| crystal | case | functional | remark | result |
|---|---|---|---|---|
| a-HfO2 with a surface OH coverage of 6.7 per nm² | inhibitor layer of benzenethiol (bound by PhSH + OH* → C6H5S* + H2O), 1.19 nm² cell | r2SCAN+rVV10 | this method missed its lab check on layers' densities and losses; one patch of a glass that a learned potential made | ΔE_rxn per added molecule, 0 → 0.8 nm⁻² -0.27 eV; ΔE_rxn per added molecule, 0.8 → 1.7 nm⁻² -0.11 eV; ΔE_rxn per added molecule, 1.7 → 2.5 nm⁻² -0.04 eV; ΔE_rxn per added molecule, 2.5 → 3.3 nm⁻² 0.04 eV |
| α-quartz SiO2(0001) with 9.7 geminal silanols per nm² | ordered monolayer of the aminosilane C16H37NSi (O-H* + R-SiMe2(NMe2) → O-SiMe2R* + HNMe2, R = dodecyl) | rev-vdW-DF2 | not checked against measurements; a small difference, which magnifies errors | ΔE per added molecule (1.95 → 2.44 molecules/nm², ΔE < 0 favorable) -1.1 eV; ΔE per added molecule (2.44 → 3.25 molecules/nm², ΔE < 0 favorable) -0.1 eV |
| bare Mo(110) slab | inhibitor layer of hexanethiol (bound by HexSH → C6H13* + S* + ½ H2), 1.54 nm² cell | r2SCAN+rVV10 | this method missed its lab check on layers' densities and losses; the first product reacted further; this form may be reached only by further steps | ΔE_rxn per added molecule, 0 → 0.7 nm⁻² -4.90 eV; ΔE_rxn per added molecule, 0.7 → 1.3 nm⁻² -4.98 eV; ΔE_rxn per added molecule, 1.3 → 2 nm⁻² -4.30 eV; ΔE_rxn per added molecule, 2 → 2.6 nm⁻² -3.93 eV; ΔE_rxn per added molecule, 2.6 → 3.3 nm⁻² -2.97 eV |
| bare Ru(0001) slab | inhibitor layer of bis(dimethylamino)dimethylsilane (bound by SiMe2(NMe2)2 → SiC6H17N2* + ½ H2), 1.57 nm² cell | rev-vdW-DF2//r2SCAN+rVV10 | r2SCAN+rVV10 missed its lab check on layers' densities and losses | ΔE_rxn per added molecule, 0 → 0.6 nm⁻² -1.79 eV; ΔE_rxn per added molecule, 0.6 → 1.3 nm⁻² -1.01 eV; ΔE_rxn per added molecule, 1.3 → 1.9 nm⁻² -0.57 eV; ΔE_rxn per added molecule, 1.9 → 2.5 nm⁻² 0.91 eV |
| bare Cu(111) slab | inhibitor layer of (diethylamino)trimethylsilane (bound by SiMe3(NEt2) → SiC7H18N* + ½ H2), 1.48 nm² cell | optB88-vdW//r2SCAN+rVV10 | r2SCAN+rVV10 missed its lab check on layers' densities and losses; this layer may not form | ΔE_rxn per added molecule, 0 → 0.7 nm⁻² -0.23 eV |
| a-Al2O3 with a surface OH coverage of 7.2 per nm² | inhibitor layer of (diethylamino)trimethylsilane (bound by SiMe3(NEt2) + H* → SiC3H9* + C4H11N), 1.11 nm² cell | HSE06-D3(BJ)//r2SCAN+rVV10 | r2SCAN+rVV10 missed its lab check on layers' densities and losses; one patch of a glass that a learned potential made; the slab has a lower form; this layer may not form | ΔE_rxn per added molecule, 0 → 0.9 nm⁻² -1.25 eV; ΔE_rxn per added molecule, 0.9 → 1.8 nm⁻² -1.24 eV; ΔE_rxn per added molecule, 1.8 → 2.7 nm⁻² -1.08 eV; ΔE_rxn per added molecule, 2.7 → 3.6 nm⁻² -0.39 eV |
| bare rutile SnO2(110) | ordered monolayer of the thiol C4H10S (R-SH → RS* + H*, R = butyl, H* on a surface anion) | BEEF-vdW on rev-vdW-DF2 geometries | not checked against measurements; sensitive to the slab's thickness; a small difference, which magnifies errors; at one density or more, the slab's gap closes, so charge may pass between its sides | ΔE per added molecule (3.11 → 4.66 molecules/nm², ΔE < 0 favorable) 0.0 eV |
| bare W(110) slab | inhibitor layer of butylphosphonic acid (bound by BuPO3H2 → PC4H10O3* + ½ H2), 1.48 nm² cell | r2SCAN+rVV10 | this method missed its lab check on layers' densities and losses | ΔE_rxn per added molecule, 0 → 0.7 nm⁻² -2.98 eV; ΔE_rxn per added molecule, 0.7 → 1.3 nm⁻² -3.01 eV; ΔE_rxn per added molecule, 1.3 → 2 nm⁻² -3.23 eV; ΔE_rxn per added molecule, 2 → 2.7 nm⁻² -3.07 eV; ΔE_rxn per added molecule, 2.7 → 3.4 nm⁻² -3.18 eV; ΔE_rxn per added molecule, 3.4 → 4 nm⁻² -3.24 eV |
| a-TiO2 with a surface OH coverage of 4.1 per nm² | inhibitor layer of trimethoxy(propyl)silane (bound by Si(nPr)(OMe)3 + H* → SiC5H13O2* + CH4O), 1.46 nm² cell | r2SCAN+rVV10 | this method missed its lab check on layers' densities and losses; one patch of a glass that a learned potential made; sensitive to the site | ΔE_rxn per added molecule, 0 → 0.7 nm⁻² -1.25 eV; ΔE_rxn per added molecule, 0.7 → 1.4 nm⁻² -0.94 eV; ΔE_rxn per added molecule, 1.4 → 2 nm⁻² -0.61 eV; ΔE_rxn per added molecule, 2 → 2.7 nm⁻² -0.20 eV |
| TiN(100) (clean surface) | inhibitor layer of butyltrihydroxysilane (bound by Si(nBu)(OH)3 → SiC4H11O3* + ½ H2), 1.78 nm² cell | RPBE//r2SCAN+rVV10 | r2SCAN+rVV10 missed its lab check on layers' densities and losses; its electronic state is in doubt | ΔE_rxn per added molecule, 0 → 0.6 nm⁻² -0.82 eV; ΔE_rxn per added molecule, 0.6 → 1.1 nm⁻² -0.73 eV; ΔE_rxn per added molecule, 1.1 → 1.7 nm⁻² -1.29 eV; ΔE_rxn per added molecule, 1.7 → 2.2 nm⁻² -0.92 eV; ΔE_rxn per added molecule, 2.2 → 3.4 nm⁻² -0.62 eV; ΔE_rxn per added molecule, 3.4 → 3.9 nm⁻² -0.40 eV |
| pristine m-WO3(001) | ordered monolayer of the thiol C18H38S (R-SH → RS* + H*, R = octadecyl, H* on a surface anion) | rev-vdW-DF2 | not checked against measurements; a small difference, which magnifies errors; at one density or more, protons moved, so the layer isn't quite the equation's product | ΔE per added molecule (1.84 → 3.69 molecules/nm², ΔE < 0 favorable) -2.5 eV |
| adsorbate-free Cu2O(111) | ordered monolayer of the amine C10H6F17N (R-NH2 → RNH2*, R = 1H,1H,2H,2H-perfluorodecyl) | BEEF-vdW on rev-vdW-DF2 geometries | not checked against measurements; a non-stoichiometric surface may be more stable; a small difference, which magnifies errors; at one density or more, includes a rearrangement of the surface | ΔE per added molecule (2.15 → 3.23 molecules/nm², ΔE < 0 favorable) -2.6 eV |